Simulation summary

At the r²SCAN level, the orthorhombic CaReO4Cl·2H2O (001) surface (space group Cmcm) (outermost layer 2 H, subsurface 2 O, from the bulk band edges) shows an electron affinity (EA) of 3.71 eV. At the r²SCAN+rVV10 level, the monoclinic C10H12CuN4O4 (010) surface (space group P21/c) (outermost layer H, subsurface C, H, C, H, C and N, from the bulk band edges) shows an electron affinity (EA) of 2.82 eV. According to r²SCAN, the monoclinic IrSiTe (001) surface (space group P21/c) (outermost layer Te, subsurface Si, from the bulk band edges) has an electron affinity (EA) of 4.13 eV. At the r²SCAN level, the monoclinic AgCaGe2O6 (010) surface (space group C2/c) (outermost layer 2 O, subsurface Ag, from the bulk band edges) shows an electron affinity (EA) of 5.87 eV. According to r²SCAN, the beta-BaB2O4 (11-20) surface (outermost layer O, subsurface O and 2 Ba, from the bulk band edges) has an electron affinity (EA) of 0.29 eV. At the HSE06 level, the chalcopyrite BeSiN2 (101) surface (space group I-42d) (outermost layer half a plane of N, subsurface Be, N and Si, from the bulk band edges) shows an electron affinity (EA) of 3.88 eV. At the HSE06 level, the rhombohedral CuSbS3 (0001) surface (space group R-3) (outermost layer 3 S, subsurface Cu, from the bulk band edges) shows an electron affinity (EA) of 5.48 eV. At the r²SCAN level, the monoclinic Ir2Y5O12 (001) surface (space group C2/m) (outermost layer Y, subsurface 2 O, from the bulk band edges) shows an electron affinity (EA) of 1.66 eV. At the HSE06 level, the monoclinic CdHg2S3 (33-1) surface (space group Cc) (outermost layer CdHg2S3, subsurface CdHg2S3, from the bulk band edges) shows an electron affinity (EA) of 5.35 eV. According to r²SCAN+rVV10, the monoclinic NiPSe3 (131) surface (space group C2/m) (outermost layer P, subsurface Ni2Se6, from the bulk band edges) has an electron affinity (EA) of 4.51 eV. At the r²SCAN+U level, the monoclinic VNa3F6 (001) surface (outermost layer Na, subsurface F, from the bulk band edges) shows an electron affinity (EA) of 2.55 eV. According to r²SCAN, the tetragonal HgAg2SiS4 (001) surface (space group I-42m) (outermost layer half a plane of Ag, subsurface 2 S, from the bulk band edges) has an electron affinity (EA) of 4.38 eV. According to HSE06, the (110) surface of HfVO4 (space group C2/m) (ending in O over O and V, from the bulk band edges) has an electron affinity (EA) of 3.84 eV. At the r²SCAN level, the α-PbO2-type MgF2 (001) surface (outermost layer F, subsurface Mg, from the bulk band edges) shows an electron affinity (EA) of 1.53 eV. As measured, ZnS (cubic, F-43m) has an electron affinity of 3.9 eV (298 K). According to HSE06, the 6H-ZnS (21-30) surface (outermost layer half a plane of ZnS, subsurface ZnS, from the bulk band edges) has an electron affinity (EA) of 3.40 eV. According to r²SCAN+rVV10, the (100) surface of Ca3AsBr3 (space group Pm-3m) (ending in CaBr2 over Ca2AsBr, from the bulk band edges) has an electron affinity (EA) of 2.26 eV. At the HSE06 level, the (111) surface of Ni2FeO2(BO3) (space group Pbam) (ending in FeO (out of FeO2B) over O, OB (out of FeO2B) and Ni2O4, from the bulk band edges) shows an electron affinity (EA) of 3.51 eV. According to r²SCAN, the (101) surface of Ag2AlBS4 (space group I-4) (ending in S over B, from the bulk band edges) has an electron affinity (EA) of 3.69 eV. At the HSE06 level, the β-WSi2 (10-11) surface (outermost layer half a plane of Si, subsurface Si, from the bulk band edges) shows an electron affinity (EA) of 3.90 eV. At the r²SCAN level, the cubic SnHfBa2O6 (110) surface (space group Fm-3m) (outermost layer half a plane of O, subsurface Ba2HfSnO2, from the bulk band edges) shows an electron affinity (EA) of 1.81 eV. According to HSE06, the tetragonal Ga2NiO4 (110) surface (space group P4122) (outermost layer half a plane of Ga, subsurface NiGaO4, from the bulk band edges) has an electron affinity (EA) of 3.39 eV. According to r²SCAN+rVV10, the rhombohedral PrKS2 (0001) surface (space group R-3m) (outermost layer half a plane of K, subsurface S, from the bulk band edges) (remark: 4f levels left out) has an electron affinity (EA) of 0.04 eV. According to r²SCAN+U, the tetragonal Ti2MgO4 (110) surface (space group I41/a) (outermost layer half a plane of Mg, subsurface O, from the bulk band edges) has an electron affinity (EA) of 3.13 eV. According to HSE06, the (001) surface of Cu5O2(AsO4)2 (space group P-1) (ending in Cu over O, from the bulk band edges) has an electron affinity (EA) of 4.29 eV.